Calculated properties

* PdCoFe<sub>6</sub> in Amm2, in the Fe<sub>6</sub>CoNi lattice: DFT-PBEsol magnetization M 2.18 Bohr magnetons per atom
* hcp cobalt metal, (0001) in-plane biaxial strain of +1%: DFT-PBEsol magnetization M 1.59 Bohr magnetons per atom; vs experimental value: unstrained Co (hexagonal, P63/mmc): saturation moment per atom = 1.715 μB (near 0 K)
* Ti<sub>2</sub>Na<sub>2</sub>Sb<sub>2</sub>O in I4/mmm, (110) in-plane biaxial strain of +2.4%: DFT-PBE magnetization M 0.06 Bohr magnetons per atom
* MnGeO4 in Cmmm, on the lattice of MnSnO4: LDA+U magnetization M 0.50 Bohr magnetons per atom